First-principles data

Calculations on Mg$_3$ZrTi$_2$N$_6$ in C2/m with optB88-vdW yield a formation enthalpy of -1.82 eV atom⁻¹.
Calculations on Ru2Ga2Ge in P-3m1 with MACE-MPA-0 (machine-learned potential) yield a formation enthalpy of -0.22 eV atom⁻¹.
With r2SCAN+D3(BJ), we obtain for Hf$_2$SiS$_6$ in P$\bar{3}$1m a formation enthalpy of -1.41 eV atom⁻¹.
With SevenNet-l3i5 (machine-learned potential), we obtain for Cu$_2$FeSiS$_4$ in I$\bar{4}$2m (remark: not the ground state) a formation enthalpy of -0.43 eV atom⁻¹.
With LDA, we obtain for Sc2BiSbO8 in Cmmm a formation enthalpy of -2.52 eV atom⁻¹.
Calculations on MgScIrNi in F$\bar{4}$3m with PBEsol yield a formation enthalpy of -0.53 eV atom⁻¹.
With rev-vdW-DF2, we obtain for CsPbSe$_3$ in P$\bar{1}$ (remark: doubtful: it includes the strain energy of another functional's geometry) a formation enthalpy of -0.54 eV atom⁻¹.
With PBEsol, we obtain for CuGe$_4$SSe$_4$ in R3m a formation enthalpy of -0.21 eV atom⁻¹.
With PBEsol, we obtain for monoclinic Nb$_6$C$_5$ a formation enthalpy of -0.70 eV atom⁻¹.
With OFR2, we obtain for AlGaAsSb in R3m a formation enthalpy of -0.27 eV atom⁻¹.
Calculations on Ag$_4$RhNi in I422 with AM05 (remark: doubtful: it includes the strain energy of another functional's geometry) yield a formation enthalpy of 0.34 eV atom⁻¹.
With MS-B86bl, we obtain for Ti$_2$Au in I4/mmm a formation enthalpy of -0.43 eV atom⁻¹.
Calculations on Mo$_6$RuCu in Pm$\bar{3}$ with HSE06 (remark: doubtful: it includes the strain energy of another functional's geometry) yield a formation enthalpy of 0.18 eV atom⁻¹.
Calculations on RuRhPt$_2$ in P4/mmm with RPA@r2SCAN yield a formation enthalpy of 0.03 eV atom⁻¹.
With LAK, we obtain for Sn$_2$TiSiO$_6$ in R3 (remark: doubtful: it includes the strain energy of another functional's geometry) a formation enthalpy of -2.46 eV atom⁻¹.
Calculations on Ga7P5As2 in R3m with r2SCAN yield a formation enthalpy of -0.50 eV atom⁻¹.